Computed values

HSE06 predicts that Co4Ni3Pt in Pmm2 (under biaxial strain of -1% in the (010) plane) (remark: doubtful: the cells may be in different spin or electronic states, so their differences needn't come from the stated change) has a net magnetization of 1.32 μB per atom.
HISS predicts that Ir5Sn2 in P4/mmm (remark: doubtful: it relaxed to a cell whose proportions differ from the given one's by over 8%) has a density of states within about 0.2 eV of the Fermi energy of 0.549 states/eV per atom, an elastic tensor component C11 of 352.3 GPa, an elastic tensor component C12 of 156.0 GPa, an elastic tensor component C13 of 217.2 GPa, an elastic tensor component C33 of 183.6 GPa and an elastic tensor component C44 of 143.7 GPa.
rVV10 predicts that C2H6Hg in P21/c (shear strain of +3.38% between the [001] and [010] directions) (remark: doubtful) has a directionally averaged hole effective mass (harmonic mean) of 1.817 m_0.
r2SCAN predicts that S5Se2TeZn8 in P3m1 (under biaxial strain of -1.5% in the (0001) plane) has a V/N of 20.9 Å³ per atom.
LDA predicts that Re2S7SeTi2 in P3m1 (2 GPa) has a net magnetization of 0.00 μB per atom.
HISS predicts that HfTaSeTe3 in Pm (-1% biaxial strain in the (001) plane) has a density of states within about 0.2 eV of the Fermi energy of 0.355 states/eV per atom.
PBEsol gives Cs2O6RbRh in Fm-3m (+2% (001) biaxial strain, out-of-plane dimension fixed) (remark: doubtful: the average over energy may be far from the value at the Fermi level itself, and can even change the other way) a density of states within about 0.2 eV of the Fermi energy of 1.470 states/eV per atom.
PET-MAD-S 1.6 (machine-learned potential) gives Nb4CdGaC2 in P-6m2 an incompressibility of 170 GPa.
LDA gives CH3F in P21/c (4 GPa) (remark: doubtful: the cells may differ in a second way, such as a distortion that only some of them made, so their differences needn't come from the stated change) a directionally averaged hole effective mass (harmonic mean) of 2.125 m_0.
r2SCAN gives AlGa2In3P6 in Pm (3 GPa) a theoretical minimum vertical band gap of 1.668 eV.
AM05 gives Al6CoPtRu4 in P4/mmm (remark: doubtful: it includes the strain energy of another functional's geometry) a formation enthalpy of -0.70 eV/atom.
optPBE-vdW gives Bi2Sb2Sc2Te9 in Cm (2 GPa) a theoretical electronic band gap of 0.44 eV.
PET-OMat-S (machine-learned potential) gives Hg3Pb3S2Te4 in P4mm a softest optical mode frequency at q = 0 (negative if unstable) of -89.52 cm^-1.
PET-OMat-S (machine-learned potential) gives Ti3Ni2Al in P4/mmm an elastic tensor component C44 of 63.96 GPa, a Poisson's ratio (Hill) of 0.349, a longitudinal sound velocity v_l (polycrystalline) of 5.804 km s⁻¹, a polycrystalline transverse sound velocity of 2.792 km s⁻¹ and a Θ_D (elastic) of 383.4 K.
HSE06 predicts that Al2SnTe in I-42d (remark: doubtful) has a conduction-band effective mass of 0.18 m_0.
rMS-RPBEl predicts that Pd5Ni4 in Immm (spins alternating (100) planes) (remark: doubtful: it includes the strain energy of another functional's geometry) has a total energy relative to the FM-initialised calculation of 30.44 meV per Ni atom.
PBEsol+D3 predicts that CdO3Zn2 in P3m1 (+2.25% (10-10) biaxial strain, out-of-plane dimension fixed) has a theoretical electronic band gap of 0.00 eV.
rev-vdW-DF2 predicts that Ag3Pt5 in Amm2 (under biaxial strain of +1% in the (001) plane) has a density of states within about 0.2 eV of the Fermi energy of 0.823 states/eV per atom.
PBEsol predicts that La3In3ZrTe8 in R-3m (on the lattice of Y3In3ZrTe8) has an elastic tensor component C33 of 65.61 GPa, an elastic tensor component C44 of 35.81 GPa, a Poisson's ratio (Hill) of 0.223, a longitudinal sound velocity v_l (polycrystalline) of 3.199 km s⁻¹, a polycrystalline transverse sound velocity of 1.911 km s⁻¹ and a Θ_D (elastic) of 196.9 K.
PET-OMat-S (machine-learned potential) gives CoCu3Ni in Fmm2 (Fmm2 configuration) a polycrystalline transverse sound velocity of 2.697 km s⁻¹ and a Θ_D (elastic) of 399.6 K.
SevenNet-l3i5 (machine-learned potential) gives As2Cr2O5Sc2Sr3 in I4/mmm an incompressibility of 92 GPa.
HSE06 predicts that Al3Mo2Cu in P4/mmm (+1% biaxial strain in the (001) plane) has a V/N of 15.1 Å³ per atom.
HSE06 predicts that Cd3MgS2Se2 in Cmmm (uniaxial strain ε = +0.5% along [010]) has a theoretical minimum vertical band gap of 0.558 eV.
PBEsol gives GePtSiTi2 in I4/m a density of states within about 0.4 eV of the Fermi energy of 0.645 states/eV per atom, a Voigt–Reuss–Hill shear modulus of 93.11 GPa, a polycrystalline Young's modulus (Hill) of 236.9 GPa, a frequency of the highest optical mode at Γ in the computed cell of 419.5 cm^-1, a ΔE vs. Pmc21 order of 8.283 meV per atom and a Poisson's ratio (Hill) of 0.272.